Simulation summary

Al₆Ge₅(11-20)/Ba₂NF(0001) junction by r²SCAN+rVV10 with HSE06 band edges -> valence offset (film less substrate) 0.470 eV, conduction offset (film less substrate) -0.562 eV
I4/mmm Ba3In2O6(001) on Ibam Ba2ZnAs2(010) by r²SCAN+rVV10 with HSE06 band edges -> valence offset (film less substrate) -2.04 eV, conduction offset (film less substrate) -1.04 eV
Mg₂GeO₄(110)/InP(110) junction by r²SCAN+rVV10 with HSE06 band edges -> valence offset (film less substrate) -2.65 eV, conduction offset (film less substrate) 1.21 eV
SiO₂(001) (P4₁2₁2)/rhombohedral InSe(0001) junction by r²SCAN+rVV10 with HSE06 band edges -> valence offset (film less substrate) -3.22 eV, conduction offset (film less substrate) 3.22 eV
MgTe(11-20)/tetragonal ZrO₂(001) junction by r²SCAN+rVV10 with HSE06 band edges -> valence offset (film less substrate) 3.01 eV, conduction offset (film less substrate) 0.427 eV
Zr₃GeO₈(001)/Ba₂ZrS₄(001) junction by r²SCAN+rVV10 with HSE06 band edges -> valence offset (film less substrate) -2.27 eV, conduction offset (film less substrate) 2.08 eV
C2/c CaAl4O7(100) on P42/mnm TiO2(101) by r²SCAN+rVV10 with HSE06 band edges -> valence offset (film less substrate) -0.513 eV, conduction offset (film less substrate) 1.99 eV
P(010)/Si(110) junction, fit 3 by r²SCAN+rVV10 with HSE06 band edges -> valence offset (film less substrate) 1.15 eV, conduction offset (film less substrate) 0.423 eV
K₂Se₃(010)/Ga₂AsP(001) [zincblende (100)] junction by r²SCAN+rVV10 with HSE06 band edges -> valence offset (film less substrate) -0.836 eV, conduction offset (film less substrate) -1.11 eV
SrWO₄(001)/Sr₂TiO₄(001) junction by r²SCAN+rVV10 with HSE06 band edges -> valence offset (film less substrate) -0.665 eV, conduction offset (film less substrate) 1.75 eV
GeAsSe(001)/Tm₂O₃(110) junction by r²SCAN+rVV10 with HSE06 band edges (remark: 4f levels left out) -> valence offset (film less substrate) 0.379 eV, conduction offset (film less substrate) -2.99 eV
R-3 NiTiO3(0001) on R-3 MgTiO3(0001) by r²SCAN+rVV10 with HSE06 band edges -> valence offset (film less substrate) 1.12 eV, conduction offset (film less substrate) 0.0223 eV
P-3m1 HfS2(0001) on R-3m GaGeTe(0001), fit 2 by r²SCAN+rVV10 with HSE06 band edges -> valence offset (film less substrate) -1.56 eV, conduction offset (film less substrate) -0.519 eV
P-3m1 La2O3(0001) on R-3m Bi2GeTe4(0001) by r²SCAN+rVV10 with HSE06 band edges -> valence offset (film less substrate) -1.81 eV, conduction offset (film less substrate) 3.12 eV
ZnGa₂O₄(110)/PtAs₂(110) junction, fit 2 by r²SCAN+rVV10 with HSE06 band edges -> valence offset (film less substrate) -2.62 eV, conduction offset (film less substrate) 1.09 eV
ilmenite-type CaSnO₃(0001)/rhombohedral Al₂O₃(0001) junction by r²SCAN+rVV10 with HSE06 band edges -> valence offset (film less substrate) 0.220 eV, conduction offset (film less substrate) -3.17 eV
AlF₃(0001)/PtF₄(100) junction by r²SCAN+rVV10 with HSE06 band edges -> valence offset (film less substrate) -2.34 eV, conduction offset (film less substrate) 5.10 eV
P63/mmc CuAlO2(11-20) on P3221 SiO2(10-10) by r²SCAN+rVV10 with HSE06 band edges -> valence offset (film less substrate) 2.78 eV, conduction offset (film less substrate) -1.58 eV
CuAlTe₂(103)/CaSnF₆(01-12) junction by r²SCAN+rVV10 with HSE06 band edges -> valence offset (film less substrate) 6.47 eV, conduction offset (film less substrate) 0.608 eV
Rb₂Te(111)/SrGd₂O₄(100) junction by r²SCAN+rVV10 with HSE06 band edges (remark: 4f levels left out) -> valence offset (film less substrate) 1.29 eV, conduction offset (film less substrate) -1.28 eV
NaLuS₂(10-14)/CuGaS₂(110) junction by r²SCAN+rVV10 with HSE06 band edges -> valence offset (film less substrate) -1.24 eV, conduction offset (film less substrate) -0.178 eV
KPrO₂(0001)/Ge(111) junction by r²SCAN+rVV10 with HSE06 band edges (remark: 4f levels left out) -> valence offset (film less substrate) -0.918 eV, conduction offset (film less substrate) 3.44 eV
P42/nmc ZrO2(100) on F-43m ScNiSb(110) by r²SCAN+rVV10 with HSE06 band edges -> valence offset (film less substrate) -4.74 eV, conduction offset (film less substrate) 0.590 eV
Cr₂O₃(0001)/rhombohedral Ga₂O₃(0001) junction by r²SCAN+rVV10 with HSE06 band edges -> valence offset (film less substrate) 1.42 eV, conduction offset (film less substrate) 1.33 eV